| compound | symmetry | system | method | remark | substitution energy E_sub [eV] |
|---|---|---|---|---|---|
| SrHfO3 | Cmcm | Mg substituting for Sr (4-fold site), 1 in 8 | optB88-vdW | doubtful: it includes the strain energy of another functional's geometry | 2.40 |